DFT results

* ZrTa6C7 (space group R-3m): DFT-PBEsol length of lattice vector a 3.160 Å, c-axis length 54.22 Å, density 13.40 g/cm3, mean nearest-neighbor separation 2.227 Å, distance from carbon to the closest atom in its first coordination shell 2.214 Å, longest C–X distance (X = first-shell neighbor) 2.302 Å
* PbAg₂AsI (space group P3m1, trigonal), +0.75% (0001) biaxial strain: DFT-PBEsol length of lattice vector a 4.451 Å, c-axis length 7.842 Å, density 7.710 g/cm3, mean nearest-neighbor separation 2.719 Å, distance from iodine to the closest atom in its first coordination shell 2.946 Å, longest I–X distance (X = first-shell neighbor) 3.580 Å
* NbBiLi₂O₆ (space group R3̄, rhombohedral), under an applied pressure of 6 GPa: DFT-PBE length of lattice vector a 5.185 Å, c-axis length 14.25 Å, density 6.185 g/cm3, mean nearest-neighbor separation 1.940 Å, distance from niobium to the closest atom in its first coordination shell 1.981 Å, longest Nb–X distance (X = first-shell neighbor) 1.981 Å
* Si₇C₃ (space group Imm2, orthorhombic), under an applied pressure of 4 GPa: DFT-PBEsol length of lattice vector a 3.248 Å, b-axis lattice constant 3.428 Å, c-axis length 24.77 Å, density 2.802 g/cm3, mean nearest-neighbor separation 2.013 Å, distance from carbon to the closest atom in its first coordination shell 1.902 Å